{"compound": "a-Al2O3 functionalized with OH at 7.2 groups/nm²", "system": "surface Al atom (bonded to 4 O, and to C of the adsorbate; 1.6 Å below the adsorbate-free surface's top heavy atom) beside intact adsorbed MgCp2, coverage 0.90 per nm²", "method": "r²SCAN on r²SCAN+rVV10 geometries", "remark": "one small patch, and a learned potential made the glass; the surface is metastable, as it has a lower form; partly dissociated, with a bond stretched by over 18%; a bond of the surface opens", "Al Bader charge (ground state) [e]": 2.47, "Al Bader charge (core-hole state, incl. hole charge) [e]": 2.72}
{"compound": "wurtzite aluminium nitride", "system": "sulfur–nitrogen complex (S_N–N_i), charge 0, atom: Al with 4 N at 1.86 to 2.31 Å and 1 S at 2.14 Å, 2.1 Å from the defect", "method": "r²SCAN", "net Bader charge on Al in the ground state [e]": 2.40, "change in Al Bader charge relative to the perfect crystal [e]": 0.00}
{"compound": "α-cristobalite SiO2(101) with 4.9 Q³ silanols/nm²", "system": "Al atom (in C4H9AlO; bonded to O and C, and to 2 O of the surface) of the adsorbed product of the step O-AlMe(OiPr)* + H → O-AlMe(OCMe2)* + H2 (earlier: AlMe2(OiPr) monomer binds at O-H and loses Me as CH4), coverage 0.61 per nm²", "method": "r²SCAN on r²SCAN+rVV10 geometries", "remark": "the product may have lower forms", "Al Bader charge (ground state) [e]": 2.42, "Al Bader charge (core-hole state, incl. hole charge) [e]": 2.75, "change in adsorbate Bader electron population from the ground state to the core-hole state (overestimates electron transfer)": 0.24}
{"compound": "clean (110)-oriented RuAl surface", "system": "surface Al atom (bonded to 6 Ru and 2 Al, and to W of the adsorbate; 0.3 Å below the adsorbate-free surface's top heavy atom) beside intact adsorbed WCl5, coverage 1.00 per nm²", "method": "r²SCAN on r²SCAN+rVV10 geometries", "remark": "at best metastable, as a reacted form is lower; may include a change of magnetic state", "Al Bader charge (core-hole state, incl. hole charge) [e]": 0.22}